{"formula": "ML MoTe2/Tl(0001)", "xc": "r2SCAN+rVV10 with HSE06 band edges", "remark": "this method failed a lab check: a barrier's change between two contacts, against spectra", "Schottky barrier to the conduction band [eV]": 0.404, "Schottky barrier to the valence band [eV]": 0.972}